First-principles data

When Ca2H2O2ClBr [P3m1] is calculated with r2SCAN meta-GGA, the directionally averaged hole effective mass (harmonic mean) is 1.102 m0.
We ran r2SCAN+D3(BJ) on Ba2SCl2 [P-3m1] (remark: doubtful) and found that its directionally averaged hole effective mass (harmonic mean) is 3.513 m0.